Compound  Symmetry  Case  Functional  Remark  Electron band mass [m_e]
Pb2AlTaO6  P4/mmm  +1% biaxial strain in the (001) plane, other dimensions held  DFT (r2SCAN)  doubtful  0.45
ordered Mo0.25W0.75Te2  #44  ε_[001] = -0.75%, uniaxial  DFT (r2SCAN)  doubtful: the k-points may have missed a band edge, or a crossing of bands  0.44
In2N3Y  #15  -  DFT (r2SCAN)  -  0.16
SrPbCl4  R-3m  -  DFT (LDA)  -  0.65